| Compound | System | Theory | Remark | Substitutional energy [eV] |
|---|---|---|---|---|
| wurtzite-stannite Cu₂MgSiSe₄ | B_{Si}, 1 in every 4 substituted | rev-vdW-DF2 | doubtful: it includes the strain energy of another functional's geometry | 1.1 |